Simulation summary

According to DFT (LDA), VWB4 (space group Pmmm) (+1% uniaxial strain along [100]) has a DOS near E_F (about ±0.2 eV) of 0.456 states/eV per atom.
At the hybrid DFT (HSE06) level, K2MgP2Rb2 (space group No. 166) (lattice fixed to that of Rb2K2CdP2) shows a computed band gap E_g of 1.08 eV.
At the DFT (r2SCAN) level, Ag3Au3In5Pd (space group No. 156) shows a DOS near E_F (about ±0.4 eV) of 0.384 states/eV per atom.
According to hybrid DFT (HSE06), Sr2UZnO6 (space group Fm-3m) (remark: doubtful) has an orientationally averaged effective hole mass (harmonic average) of 1.240 m_e.